(0001) face of ruthenium with 25% of its hcp hollows filled by oxygen in a 2×2 superstructure, surface Ru atom (bonded to H and 9 Ru, and to S of the adsorbate; 1.2 Å below the adsorbate-free surface's top heavy atom) beside the adsorbed product of the step H2S → SH* + H* (H2S dissociates at a bond to H), at a coverage of 0.99/nm²; PBEsol ΔSCF on r²SCAN+rVV10 geometries (remark: the product may have lower forms); core-level Ru 3d5/2 binding energy (from the Fermi level, calibrated to one measured line): 279.84 eV; core-level Ru 3d5/2 binding-energy shift (relative to the substrate's own line): -0.15 eV
clean (110)-oriented RuAl surface, surface Ru atom (bonded to 6 Al and 4 Ru, and to In of the adsorbate; level with the adsorbate-free surface's top heavy atom; one of 2 alike) beside reacted InMe3 (split into CH3In (on Al and Ru) and 2 × CH3 (on Al and Ru)), at a coverage of 1.00/nm²; r²SCAN ΔSCF on r²SCAN+rVV10 geometries (remark: its lab check passed, but had no case like this; its calibration, in a metal, may not carry over; other products may be lower); core-level Ru 3d5/2 binding energy (from the Fermi level, calibrated to one measured line): 278.64 eV